Compound  Space group  System  Theory  Remark  Formation energy [eV per atom]
HfTa3SiC2  Cmcm  -  MACE-MPA-0 (machine-learned potential)  -  -0.64
PtCo4In  P-6m2  -  DFT (PBEsol)  -  0.21
Bi2Se5  C2/m  -  PET-OMat-S (machine-learned potential)  doubtful: it includes the strain energy of another functional's geometry  -0.08
Y4ZrN5  I4/m  -  r2SCAN meta-GGA  -  -1.98
Ca3Ag3As2Sb  P-62m  -  HSE06 hybrid DFT  doubtful: it includes the strain energy of another functional's geometry  -0.86
CdZn3PbO6  R3m  -  TPSS  doubtful: it includes the strain energy of another functional's geometry  -1.13
Ag2Zn5Al  I4/mmm  started as I4mm  DFT (PBEsol)  -  0.00
In4S2Se3Te  Pm  -  HSE06+D3(BJ)  doubtful: it includes the strain energy of another functional's geometry  -0.58
SrPdP6  C2/m  -  SOGGA  -  -0.39
LaY2ScP4  Imma  -  PET-OMAD-S (machine-learned potential)  -  -1.51
Hg2Cd3S4Se  I-4m2  -  DFT-LDA  doubtful: it includes the strain energy of another functional's geometry  -0.48
ordered Ba0.5Sr0.25Ca0.25Se0.75S0.25  C2/m  C2/m order with 42% unlike pairs  DFT (PBEsol)  -  -2.07